First-principles data

With LDA on r2SCAN+rVV10 geometries, we obtain for an unsupported (001) nanosheet comprising 6 cationic layers of m-HfO2 (P21/c) (2×1 cell, bare, doped with 1 Al for Hf and 1 F for O per 53 Å² cell, dopants in the middle layers) (remark: not checked against measurements) a solution energy per aluminium atom from corundum and HF, releasing monoclinic HfO2 and H2O of 0.305 eV per Al and a magnitude of the dopant-induced change in the vacuum potential step across the slab of 0.01 eV.
Calculations on BaTiO3 perovskite (1 Zn_Ti + 1 O vacancy per 8 f.u.) (lowest arrangement found, stress-free, space group Cm, pseudocubic axes a ≤ b ≤ c) with LDA (remark: not checked against measurements; includes local shifts around the defects) yield an average Ti polar off-centering along a of 0.029 angstrom, an average polar displacement of Ti along b of 0.029 angstrom and a mean Ti polar displacement ⟨uc⟩ of 0.043 angstrom.
Calculations on the reaction Mo((CH3)3CN)2Cl2* → Mo((CH3)3CN)Cl2* + (CH3)3CN* on Mo(110) precovered with 3.4 C2H5 per nm² (1.75 nm² cell) with r2SCAN+rVV10//rev-vdW-DF2 (remark: the same calculation in rev-vdW-DF2 missed its lab check on clean surfaces' barriers) yield a transition-state energy relative to the gas-phase reactant of -3.86 eV and a transition-state destabilization relative to the clean surface, both energies referenced to the gas (positive = less stable) of 1.80 eV.
With HSE06, we obtain for a Pt-for-Ti substitution in tetragonal TiSrO3 (charge -1, spin 1/2, about C1 symmetry, nucleus: O with 1 Ti at 1.81 Å, 1 Pt at 2.17 Å and 3 Sr at 2.53 to 2.91 Å, 2.17 Å from the atom with the most spin) (remark: some of the distortion may be the host's own) a site-projected net spin of p character (PAW sphere) of 0.086 electrons.
Calculations on gaseous CuCp(NCMe) (name: (acetonitrile)(cyclopentadienyl)copper) with binary-encounter-Bethe (BEB) theory on G0W0 levels//ωB97X-D3(BJ) (remark: not checked against measurements) yield a 8 eV total electron ionisation (EI) cross-section of 0.418 Å², a 10 eV total electron ionisation (EI) cross-section of 1.30 Å², a 12 eV total electron ionisation (EI) cross-section of 2.28 Å², a 15 eV total electron ionisation (EI) cross-section of 4.67 Å², a 20 eV total electron ionisation (EI) cross-section of 9.10 Å² and a 30 eV total electron ionisation (EI) cross-section of 15.9 Å².
With PBE0-D3(BJ) on r2SCAN+rVV10 geometries, we obtain for the reaction Ca-O + H2 → Ca-H + H-O of one molecule with one Ca-O bond in amorphous CaMgSi2O6 (at one 2.45 Å bond picked for a low product, with the attacked Ca bonded to 5 O, and the leaving O to 1 Si, 1 Mg and 1 Ca at angles of 98° and 137° to the bond) (remark: not checked against measurements; a learned potential made the glass; other bonds change too; the search is unsure in glasses with a metal) a pre-reaction complex (PRC) formation energy from the free gas molecule and the empty glass host of 0.17 eV.
With optB88-vdW//rev-vdW-DF2, we obtain for the reaction SiH2I2* → SiH2I* + I* on Si-terminated NbSi2(10-12) precovered with 16.9 Nb per nm² (1.53 nm² cell) (remark: the same calculation in rev-vdW-DF2 missed its lab check on clean surfaces' barriers; the surface itself rearranges; the layer rearranges into a lower form than its reference; an adsorbed state may be short-lived; the layer has a lower arrangement that the search missed; the layer is metastable; no saddle, as the path falls straight to the products; a reactant or product has no intact minimum; further bonds break past the saddle) a maximum energy along the proposed path relative to the separately adsorbed products of 3.42 eV.
With HSE06, we obtain for a complex of a missing O atom and a Ga-for-Sn substitution in rutile SnO2 [No. 136] (charge +2, spin 1/2, about Cs symmetry, nucleus: Sn with 6 O at 2.02 to 2.20 Å, 2.2 Å from the atom with the most spin) (remark: the isotropic part lacks core polarization) a ¹¹⁹Sn isotropic hyperfine parameter of 118 MHz and a ¹¹⁹Sn dipolar hyperfine coupling T (A∥ = a_iso + 2T) of 6.20 MHz.